DFT results

crystal, symmetry, case, method, remark, formation energy [eV]
Ta2W2MoN5, P-6m2, "neutral vacant N site (next to 3 Mo and 3 W), 40-atom supercell, elemental reference states", GGA-PBEsol, -, 0.5
ZrN, I4/mmm, "neutral Zr vacancy, under +1.6% of biaxial strain in the (001) plane, 32-atom cell, Zr-rich", GGA-PBEsol, -, 3.8
TiAg2Al9, P4/mmm, "neutral vacant Al site (site 1 of 4), 48-atom supercell, elemental reference states", HSE, doubtful: it includes the strain energy of another functional's geometry, 0.6
Ba3Au9Sn2, C2/m, "neutral Ba vacancy (18-fold site), 28-atom cell, from the pure elements", r2SCAN+SOC, doubtful: it includes the strain energy of another functional's geometry, 3.9